Calculated properties

gas-phase reaction Fe(Me-amd)2 → Fe(Me-amd) + Me-amd, Me-amd: N,N'-dimethylacetamidinato / PBE0-D3(BJ) (remark: not checked against measurements; a ground state's spin is unsure) / bond dissociation enthalpy (BDE) at 298 K: 384.5 kJ/mol / ΔS(298 K, 1 bar) for the reaction: 182 J/(mol K)
α-quartz SiO2(0001) with 9.7 F per nm², etch step (*O)2SiF2 + CF4(g) → (*O)SiF3 + *OCF3 (CF4 breaking the Si-O back bond), 1.44 nm² cell / HSE06-D3(BJ)//r²SCAN+rVV10 with a ωB97M-V cluster correction (remark: r2SCAN+rVV10 missed its lab check on barriers) / activation barrier relative to the adsorbed reactants: 4.09 eV / ΔE‡ measured from the separated reactants: 3.95 eV / reverse activation barrier: 2.31 eV / overall activation energy (maximum energy increase from any state to any subsequent state): 4.09 eV